DFT results

At the DFT-r2SCAN level, neutral Vac(Cr) in CrFeO3 [R-3] (40-site supercell, all Δμ = 0 relative to the elemental phases) (remark: doubtful) shows an energy of formation of 6.8 eV. According to DFT-PBE, a neutral native vanadium interstitial in O3TiV [R-3] (40-site supercell, all Δμ = 0 relative to the elemental phases) (remark: not the ground state) has an energy of formation of 1.8 eV. According to PET-OMAD-S (machine-learned potential), neutral Vac(Si) (site 1 of 5) in GeSi7 [Amm2] (32-atom supercell, Si-rich conditions) has an energy of formation of 2.9 eV. At the DFT-PBEsol level, neutral Mg(Cd) in CdMgSSe [Pmm2] (32-site supercell, all Δμ = 0 relative to the elemental phases) shows an energy of formation of -1.4 eV. According to optB88-vdW, neutral Vac(N) in a sheet of AlN (32-atom supercell, Al-rich conditions) (remark: doubtful: it includes the strain energy of another functional's geometry) has an energy of formation of 3.3 eV. According to PW91, neutral Ti(Hf) (site 1 of 3) in GeHf4O16SiTi2 [P-4m2] (24-site supercell, all Δμ = 0 relative to the elemental phases) (remark: doubtful: it includes the strain energy of another functional's geometry) has an energy of formation of 2.6 eV. At the PET-OMAD-S (machine-learned potential) level, neutral Vac(Sb) (site 1 of 2) in Bi2GeSb2Te7 [P3m1] (36-site supercell, all Δμ = 0 relative to the elemental phases) (remark: doubtful: it includes the strain energy of another functional's geometry) shows an energy of formation of 1.9 eV. According to DFT-PBEsol, neutral Vac(Ge) in C3GeSi3Sn [Cm] (32-site supercell, all Δμ = 0 relative to the elemental phases) has an energy of formation of 1.5 eV.